## zinc-blende GaAs in F-43m, Sr on Ga's site
DD-RSH-CAM results
remark: not converged with the cell's size; spin-orbit coupling matters here, and is left out; a lower state may be missing; a charge may not be stable; this method missed its lab check
ε(0/+) − Ev: 0.06 eV
Ec − ε(0/+): 1.52 eV

## ceria (CeO2) in Fm-3m, Zn on Ce's site
r2SCAN with HSE06 band edges results
remark: r2SCAN misplaces the host's 4f levels; a charge may not be stable; the host's gap may be too narrow; the carriers probably lie mostly on the host's atoms
ε(3+/4+) − Ev: 0.78 eV
Ec − ε(3+/4+): 2.85 eV
ε(2+/3+) − Ev: 0.97 eV
Ec − ε(2+/3+): 2.66 eV
ε(+/2+) − Ev: 0.98 eV
Ec − ε(+/2+): 2.65 eV

## wurtzite cadmium(II) sulfide in P6_3mc, tungsten at an interstitial site
DD-RSH-CAM results
remark: a lower state may be missing; spin-orbit coupling matters here, and is left out; less sure for a partly filled d or f shell; this method missed its lab check
ε(+/3+) − Ev: 2.12 eV
Ec − ε(+/3+): 0.69 eV

## A-type lanthanum(III) oxide, zirconium-on-lanthanum substitution, spin state with total moment 0 μB for defect charge +1 and 1 μB for defect charge 0, metastable form of the defect at charge +1
DD-r2SCAN results
ε(0/+) − Ev: 5.25 eV
Ec − ε(0/+): 0.78 eV

## La atom dissolved interstitially in amorphous Al2O3, average of the lowest-energy sites of the cells
PBEsol on r2SCAN geometries results
remark: not checked against measurements; a learned potential made the glass; charge or spin leaves the guest in some cells; a charge between them is left out, as it didn't stay on the guest
ε(+/3+) − Ev: 2.67 eV

## N-doped puckered SnSe monolayer, N on the Se sublattice, free-standing
rev-vdW-DF2 results
remark: such values missed their lab check
ε(-/+) − Ev: 0.05 eV
Ec − ε(-/+): 0.96 eV
ε(+1/-1) vs. vacuum: -4.48 eV

## beta-trisilicon tetranitride, silicon self-interstitial, μ_tot(q = +2) = 0 μB, μ_tot(q = +1) = 1 μB
r²SCAN results
remark: this method missed its lab check
ε(+/2+) − Ev: 1.57 eV
Ec − ε(+/2+): 3.42 eV

## zirconium(IV) silicate in I4_1/amd, tungsten at an interstitial site
G0W0@r2SCAN + r2SCAN relaxation energies results
remark: a lower state may be missing; spin-orbit coupling matters here, and is left out; less sure for a partly filled d or f shell; an unsure finite-size correction; the host's gap may be too narrow; not converged with the cell's size; not checked against measurements
ε(5+/6+) − Ev: 1.53 eV

## alpha-arsenic(III) telluride in C2/m, germanium-on-arsenic substitution, at the 4i position with 6 Te nearest neighbours at 2.87 Å on average
r2SCAN+rVV10 with HSE06 band edges results
remark: spin-orbit coupling matters here, and is left out; this method missed its lab check
ε(-/+) − Ev: 0.12 eV
Ec − ε(-/+): 0.64 eV

## 4H-carborundum in P6_3mc, iron at an interstitial site, spin state with total moment 0 μB for defect charge +2 and 1 μB for defect charge +1, metastable form of the defect at charge +1
r²SCAN results
remark: this method missed its lab check
ε(+/2+) − Ev: 0.94 eV
Ec − ε(+/2+): 1.66 eV

## α-germanium(II) telluride, zinc at an interstitial site
r2SCAN+rVV10 with HSE06 band edges results
remark: a lower state may be missing; spin-orbit coupling matters here, and is left out; this method missed its lab check
ε(0/2+) − Ev: 0.43 eV
Ec − ε(0/2+): 0.29 eV

## elemental silicon-I, manganese at an interstitial site
r2SCAN with HSE06 band edges results
remark: a lower state may be missing; less sure for a partly filled d or f shell; a charge may not be stable
ε(+/2+) − Ev: 0.28 eV
Ec − ε(+/2+): 0.87 eV
observed: Si (Fd-3m): defect level above the valence band 0.25 eV (for Mn, double donor (+/++), interstitial), defect level above the valence band 0.25 eV (for Mn, double donor, +/++, interstitial)

## α-aluminium oxide in R-3c, phosphorus at an interstitial site
HSE results
remark: a lower state may be missing; not converged with the cell's size; the host's gap may be too narrow; this method missed its lab check
ε(3-/-) − Ev: 6.89 eV
Ec − ε(3-/-): 1.22 eV

## monoclinic hafnium dioxide in P2_1/c, silver at an interstitial site, μ_tot(q = +3) = 0 μB, μ_tot(q = +2) = 1 μB
HSE results
ε(2+/3+) − Ev: 1.09 eV
Ec − ε(2+/3+): 4.63 eV

## O_i in a-In-Ga-O (In:Ga = 3:1), at a site where it rests at charge 0 as a peroxide ion, with O bonded to In at 2.16 Å, In at 2.25 Å, In at 2.45 Å, and O bonded to Ga at 2.01 Å, In at 2.10 Å
HSE results
remark: a learned potential made the glass; not checked against measurements, and a related check on crystals missed; one site in one model
ε(2-/0) − Ev: 1.73 eV

## wurtzite aluminium nitride in P6_3mc, complex of a magnesium-on-aluminum substitution and an aluminum vacancy, most stable configuration of each charge state
HSE results
remark: the spin is unsure; the pair may not be bound; its two charges lie on unlike sites or axes; not checked against measurements
ε(2-/-) − Ev: 2.31 eV
pressure coefficient of the (-1/-2) charge transition level with respect to the valence band edge: 4 meV/GPa
rate of change with pressure of EC − ET for the (-1/-2) level: 39 meV/GPa

## ordered Sc0.125Al0.875N in Cm, magnesium at an interstitial site, ordered phase of the alloy
HSE results
remark: a lower state may be missing; the carriers may be the host's own; the host's gap may be too narrow; this method missed its lab check
ε(+/2+) − Ev: 4.64 eV
Ec − ε(+/2+): 0.74 eV

## Pb dissolved interstitially in low-k organosilicate glass (SiCOH) with two CH3 groups for every three Si, average of the lowest-energy sites of the cells
PBEsol on r2SCAN geometries results
remark: not checked against measurements; the glass is a bond-switching model
ε(+/2+) − Ev: 1.94 eV
ε(0/+) − Ev: 3.03 eV

## gallium adatom on a single layer of GaTe in vacuum, with no substrate
dielectric-dependent range-separated hybrid r2SCAN results
remark: such values missed their lab check
ε(0/+) − Ev: 1.97 eV
Ec − ε(0/+): 0.86 eV
ε(+1/0) vs. vacuum: -4.12 eV

## indium gallium zinc oxide in P2/m, fluorine at an interstitial site, cation-ordered cell, M = 3 μB at charge +2, M = 2 μB at charge +1, metastable structure in charge state +1
HSE results
remark: the same atoms are lower as another defect
ε(+/2+) − Ev: 0.09 eV
Ec − ε(+/2+): 2.93 eV

## quartz (silicon(IV) oxide) in P3_221, carbon-on-silicon substitution
HSE results
remark: the host's gap may be too narrow
ε(2-/0) − Ev: 7.33 eV
Ec − ε(2-/0): 0.50 eV

## zinc-blende GeSi in F-43m, Cd on Si's site
HSE results
remark: may be too deep; a charge may not be stable
ε(-/0) − Ev: 0.42 eV
Ec − ε(-/0): 0.67 eV
ε(2-/-) − Ev: 0.73 eV
Ec − ε(2-/-): 0.37 eV

## Hf_Te defect in a free-standing 2H-MoTe2 monolayer
dielectric-dependent range-separated hybrid r2SCAN results
remark: such values missed their lab check
ε(0/+) − Ev: 0.36 eV
Ec − ε(0/+): 1.55 eV
ε(+1/0) vs. vacuum: -5.04 eV

## Cl on Se's site in free-standing monolayer MoSSe (Janus 2H)
r2SCAN+rVV10 + spin-orbit coupling results
remark: such values missed their lab check
ε(0/+) − Ev: 0.99 eV
Ec − ε(0/+): 0.61 eV
ε(+1/0) vs. vacuum: -4.83 eV
ε(-/0) − Ev: 1.82 eV
Ec − ε(-/0): -0.23 eV
ε(0/-1) vs. vacuum: -3.99 eV